{"compound": "dicopper antimonide", "space_group": "P4/nmm, tetragonal", "method": "DFT (PBEsol)", "bulk modulus [GPa]": 110}